DFT results

Compound  Case  Method  Remark  Ga IAO charge (ground state) [e]
pseudomorphic Al0.25Ga0.75N on GaN(0001)  Ga atom (bonded to 3 N at 1.88 Å; 2.0 Å from the defect's centre; 3.5 Å into the GaN from the interface at the N face (000-1) of GaN) at interstitial H (charge +1; 5.4 Å into the GaN from the interface at the N face (000-1) of GaN) in a stack  HSE06 hybrid DFT  one small model of the interface; the alloy is an ordered stand-in  0.86
Al2O3/Al0.25Ga0.75N(0001) interface  Ga atom (bonded to 2 N at 1.84 to 1.85 Å and 1 O at 1.92 Å; 1.9 Å from the defect's centre; 1.5 Å into the Al0.25Ga0.75N from the interface at the Ga face (0001) of Al0.25Ga0.75N) at an N vacancy (charge +3; 1.5 Å into the Al0.25Ga0.75N from the interface at the Ga face (0001) of Al0.25Ga0.75N) in a stack  HSE06 hybrid DFT  one small model of the interface; the glass has partly ordered; includes a wider rearrangement of the stack; atoms move off their sites  0.98
model 2 of the amorphous SiO2/amorphous InGaZnO4 heterostructure  Ga atom (bonded to 5 O at 1.87 to 2.02 Å; 1.1 Å into the amorphous InGaZnO4 from the interface) in a stack  HSE06 hybrid DFT  one small model of the interface  1.05
Si3N4 on the polar faces of Al0.25Ga0.75N  Ga atom (bonded to 4 N at 1.94 to 1.97 Å; 5.8 Å into the Al0.25Ga0.75N from the interface at the metal face (0001) of Al0.25Ga0.75N) in a stack  HSE06 hybrid DFT  one small model of the interface  0.85
overlayer of Al2O3 on (001)-oriented In0.5Ga0.5As terminated by cations  Ga atom (bonded to 1 H at 1.55 Å, 1 O at 1.91 Å and 2 As at 2.46 to 2.58 Å; 0.5 Å into the In0.5Ga0.5As from the interface) in a stack  HSE06 hybrid DFT  one small model of the interface; the alloy is an ordered stand-in  0.43
Al2O3/Ga-terminated GaAs(001)  Ga atom (bonded to 4 As at 2.45 to 2.47 Å; 9.0 Å into the GaAs from the interface) in a stack  HSE06 hybrid DFT  one small model of the interface  0.08
amorphous SiO2 on the (-201) surface of β-Ga2O3  Ga atom (bonded to 4 O at 1.81 to 1.94 Å; 0.6 Å into the β-Ga2O3 from the interface) in a stack  HSE06 hybrid DFT  one small model of the interface  1.19
amorphous Al2O3 film on amorphous InGaZnO4  Ga atom (bonded to 3 O at 1.78 to 1.95 Å and 1 N at 1.93 Å; bonded to the added N; 4.1 Å into the amorphous InGaZnO4 from the interface) at an O vacancy with added N (charge +2; spin moment 1 μB; 2.6 Å into the amorphous InGaZnO4 from the interface) in a stack  HSE06 hybrid DFT  one small model of the interface; includes a wider rearrangement of the stack; atoms move off their sites  0.99
SiO2 on polar-face GaN  Ga atom (bonded to 1 H at 1.78 Å and 4 N at 1.98 to 2.02 Å; bonded to the added H; 4.0 Å into the GaN from the interface at the N face (000-1) of GaN) at interstitial H (charge -1; 4.6 Å into the GaN from the interface at the N face (000-1) of GaN) in a stack  HSE06 hybrid DFT  one small model of the interface  0.81
Al2O3 on GaN(0001)  Ga atom (bonded to 4 N at 1.95 to 1.97 Å; 3.7 Å from the defect's centre; 1.6 Å into the GaN from the interface at the N face (000-1) of GaN) at interstitial H (charge +1; 2.3 Å into the GaN from the interface at the N face (000-1) of GaN) in a stack  HSE06 hybrid DFT  one small model of the interface; the glass has partly ordered  0.86
epitaxial In0.5Ga0.5P on GaAs(001) with no misfit strain relaxation  Ga atom (bonded to 4 As at 2.45 Å; 9.2 Å into the GaAs from the interface) in a stack  HSE06 hybrid DFT  one small model of the interface; the alloy is an ordered stand-in  0.08
amorphous Al2O3 film on amorphous In3GaZn2O8  Ga atom (bonded to 6 O at 1.87 to 2.28 Å; 3.1 Å from the defect's centre; at the interface) at an O vacancy (charge 0; 2.8 Å into the amorphous In3GaZn2O8 from the interface) in a stack  HSE06 hybrid DFT  one small model of the interface; includes a wider rearrangement of the stack  1.09
Si3N4 on polar-face GaN  Ga atom (bonded to 3 N at 1.98 to 2.01 Å and 1 Si at 2.52 Å; 0.0 Å from the defect's centre; 0.5 Å into the GaN from the interface at the Ga face (0001) of GaN) at a Ga dangling bond (backed by three N) (charge -1; 0.5 Å into the GaN from the interface at the Ga face (0001) of GaN) in a stack  HSE06 hybrid DFT  one small model of the interface; the defect has rebonded away from its first site  0.56
amorphous Al2O3 film on amorphous InGaZn4O7  Ga atom (bonded to 4 O at 1.81 to 1.89 Å; 3.0 Å into the amorphous InGaZn4O7 from the interface) in a stack  HSE06 hybrid DFT  one small model of the interface  0.93
amorphous HfO2 film on amorphous In3GaZn2O8  Ga atom (bonded to 4 O at 1.84 to 1.88 Å; 6.5 Å into the amorphous In3GaZn2O8 from the interface) in a stack  HSE06 hybrid DFT  one small model of the interface  1.07
amorphous Al2O3 on the (-201) surface of β-Ga2O3  Ga atom (bonded to 5 O at 1.88 to 2.08 Å; 0.4 Å into the β-Ga2O3 from the interface) in a stack  HSE06 hybrid DFT  one small model of the interface; the glass has partly ordered  1.13
amorphous HfO2 film on amorphous InGaZn4O7  Ga atom (bonded to 5 O at 1.84 to 2.26 Å; 1.8 Å into the amorphous InGaZn4O7 from the interface) in a stack  HSE06 hybrid DFT  one small model of the interface  0.96
pseudomorphic Al0.25Ga0.75As on GaAs(001)  Ga atom (bonded to 4 As at 2.46 Å; 6.4 Å into the Al0.25Ga0.75As from the interface) in a stack  HSE06 hybrid DFT  one small model of the interface; the alloy is an ordered stand-in  0.09
amorphous Al2O3 film on amorphous InGa3Zn2O8  Ga atom (bonded to 5 O at 1.88 to 1.96 Å; 5.2 Å into the amorphous InGa3Zn2O8 from the interface) in a stack  HSE06 hybrid DFT  one small model of the interface  1.02
amorphous HfO2 film on amorphous InGa3Zn2O8  Ga atom (bonded to 3 O at 1.82 to 1.86 Å and 1 N at 1.91 Å; bonded to the added N; 6.6 Å into the amorphous InGa3Zn2O8 from the interface) at an O vacancy with added N (charge 0; spin moment 1 μB; 6.4 Å into the amorphous InGa3Zn2O8 from the interface) in a stack  HSE06 hybrid DFT  one small model of the interface  1.02
Al2SiO5/GaN(0001) interface  Ga atom (bonded to 4 N at 1.89 to 1.95 Å; 1.7 Å into the GaN from the interface at the N face (000-1) of GaN) in a stack  HSE06 hybrid DFT  one small model of the interface  0.86